Simulation summary

Within vdW-DF, monoclinic MoWTe$_4$ (Pm) (remark: doubtful: it relaxed to a cell whose proportions differ from the given one's by over 8%) is found to have a ΔE$_f$ of -0.07 eV/atom.
monoclinic ZrHfSc$_4$Ba$_2$O$_{12}$ (Pm) was studied in MACE-MPA-0 (machine-learned potential), where its ΔE$_f$ equals -3.41 eV/atom.
Within r2SCAN+rVV10, MoReS3Se (Pm) (remark: doubtful: it includes the strain energy of another functional's geometry) is found to have a ΔE$_f$ of -0.66 eV/atom.
Within r2SCAN+rVV10, a freestanding sheet of hexagonal BN (P-6m2) (1 layer) is found to have a ΔE$_f$ of -1.39 eV/atom.
orthorhombic Hg$_3$CdS$_2$Te$_2$ (Cmm2) was studied in PBEsol (remark: doubtful: it includes the strain energy of another functional's geometry), where its ΔE$_f$ equals -0.23 eV/atom.
MnCoSb4 (P2/m) was studied in MACE-MPA-0 (machine-learned potential), where its ΔE$_f$ equals -0.11 eV/atom.
LaIrGe3 (I4mm) was studied in PBE, where its ΔE$_f$ equals -0.72 eV/atom.
Within PBEsol, hexagonal ZrHf$_2$Lu (P-6m2) is found to have a ΔE$_f$ of 0.03 eV/atom.
Within PBEsol, triclinic LaBN$_2$ (P-1) is found to have a ΔE$_f$ of -1.49 eV/atom.
beta-Cu$_2$P$_2$O$_7$ (C2/m) was studied in PBE, where its ΔE$_f$ equals -1.56 eV/atom.
Bi2Sb2SeTe5 (C2/m) was studied in rev-vdW-DF2, where its ΔE$_f$ equals -0.20 eV/atom.
orthorhombic VHf$_3$N$_4$ (Cmmm) was studied in r2SCAN (remark: doubtful: it includes the strain energy of another functional's geometry), where its ΔE$_f$ equals -1.74 eV/atom.